DFT results

Zr_i migration in monoclinic hafnium oxide (#14) (charge state +2) was studied in HSE06 hybrid DFT, where its migration barrier (along [1 0 1]) equals 2.39 eV.
Within r2SCAN meta-GGA, Ag_i migration in zinc-blende ZnS (charge state +1) (remark: this method missed its lab check) is found to have a migration barrier (in all three dimensions) of 0.27 eV.
Mg vacancy diffusion in anti-bixbyite magnesium nitride (ion charge: 2, path: the easiest) was studied in r²SCAN on a learned potential's paths, where its migration barrier equals 0.87 eV.
Ti_i migration in wurtzite beryllium oxide (charge state +4) was studied in RPA+ on r²SCAN's orbitals (remark: In r2SCAN another form that isn't compact lies up to 0.1 eV below the one that the barrier counts from; this method missed its lab check), where its migration barrier (within the (0 0 1) plane) equals 2.11 eV.
Al_i migration in hexagonal boron nitride (#194) (charge state +3) was studied in r2SCAN meta-GGA, where its migration barrier (within the (0 0 1) plane) equals 0.66 eV.
Within HSE06 hybrid DFT, C_i migration in tetragonal tin monoxide (#129) (charge state -2) (remark: In r2SCAN a form with the displaced host atom further from the guest, or the host further rearranged, lies up to 0.8 eV below the lowest compact form) is found to have a migration barrier (within the (0 0 1) plane) of 1.44 eV.
Ar_i migration in zinc-blende aluminum arsenide (charge state 0) was studied in r2SCAN meta-GGA, where its migration barrier (in all three dimensions) equals 1.16 eV.
V migration by the interstitial mechanism in SiC (P63mc) (4H, charge +2, unpaired electrons: 3) was studied in HSE06 hybrid DFT, where its migration barrier (within the (0 0 1) plane) equals 3.28 eV.
Within RPA+ on HSE06's orbitals, As migration by the interstitial mechanism in TiO2 (anatase, charge +5) (remark: this method missed its lab check) is found to have a migration barrier (in all three dimensions) of 1.84 eV.
Within r2SCAN meta-GGA, C migration by the vacancy mechanism in SiO2 (α-quartz, on O's site, paired with a vacancy of O, charge -2) (remark: The r2SCAN search in the smaller supercell gave a path whose top lies 0.4 eV above this path's highest saddle in that same cell; In r2SCAN a form with the empty site further from the guest, or the host further rearranged, lies up to 0.8 eV below the lowest compact form; The r2SCAN search in 72 sites also met a path whose top is at only about 4.2 eV; The lowest form's or the saddle's largest moves, in the smaller cell and then in HSE06, add up to over 0.8 Å, so HSE06's value is less sure; this method missed its lab check) is found to have a migration barrier (along [0 0 1]) of 4.44 eV.
Within r2SCAN meta-GGA, Mn migration by the interstitial mechanism in HfSiO4 (I41/amd) (zircon-type, charge 0, unpaired electrons: 3) is found to have a migration barrier (along [0 0 1]) of 0.03 eV and a upper bound on the migration barrier (in all three dimensions) of 2.70 eV.
F migration by the vacancy mechanism in ZrO2 (P21/c) (monoclinic, on O's site, paired with a vacancy of O, charge +3) was studied in HSE06 hybrid DFT (remark: The guest and the vacancy have formal charges of one sign, so they may repel, and be kept together only by the definition), where its migration barrier (within the (1 0 0) plane) equals 1.33 eV and its top of the highest hop in which the guest moves equals 0.76 eV.
K migration by the interstitial mechanism in Si3N4 (P63/m) (β-phase, charge +1) was studied in r2SCAN meta-GGA, where its migration barrier (along [0 0 1]) equals 0.10 eV.
Sb_i migration in bixbyite yttrium oxide (#206) (charge state -1) was studied in r2SCAN meta-GGA, where its migration barrier (in all three dimensions) equals 1.55 eV.
B_i migration in zinc-blende gallium phosphide (charge state -1) was studied in RPA+ on r²SCAN's orbitals, where its migration barrier (in all three dimensions) equals 0.78 eV.
Within HSE06 hybrid DFT, Sn_i migration in ordered zinc-blende SiGe (charge state 0) is found to have a migration barrier (in all three dimensions) of 1.21 eV.